FeC$_6$Sn$_2$N$_6$ in P$\bar{3}$ / HSE06+D3 / average volume per atom: 17 Å³ per atom
FeCoHfSi2 in I-4m2 / PBEsol / average volume per atom: 13 Å³ per atom
Mn$_5$FeCo$_4$ in P4/mmm / r2SCAN (remark: doubtful) / average volume per atom: 12 Å³ per atom
Ti10Zn8AlGa in I4/mmm / r2SCAN / average volume per atom: 15 Å³ per atom
Sc4Ir2In in C2/m / PBEsol / average volume per atom: 19 Å³ per atom
Mg$_6$BiSbN in F$\bar{4}$3m / LAK / average volume per atom: 20 Å³ per atom
ScAsS$_4$ in I$\bar{4}$ / PET-OMat-S (machine-learned potential) / average volume per atom: 28 Å³ per atom
ZrTiMoPd in F$\bar{4}$3m / PBEsol / average volume per atom: 16 Å³ per atom
SnGe$_4$Si$_7$ in Cm / GFN1-xTB (tight binding) / average volume per atom: 24 Å³ per atom
Sr$_2$SiO$_4$ in Fddd / rigid-ion Morse (force field) / average volume per atom: 16 Å³ per atom
W$_2$IrRh in I4/mmm / r2SCAN / average volume per atom: 15 Å³ per atom
Hf$_2$TiTe$_6$ in P$\bar{3}$1m / r2SCAN+D3(BJ) / average volume per atom: 29 Å³ per atom